bixbyite In2O3, N in an interstitial position, charge +2, spin 1/2, about C1 symmetry, nucleus: In with 5 O at 2.09 to 2.23 Å and 1 N at 2.29 Å, 2.29 Å from the atom with the most spin
functional: PBEsol on HSE06 geometries
remark: the isotropic part lacks core polarization
Fermi contact hyperfine parameter a of ¹¹⁵In: 68.5 MHz
anisotropic ¹¹⁵In hyperfine interaction constant b (A∥ = a + 2b): 3.50 MHz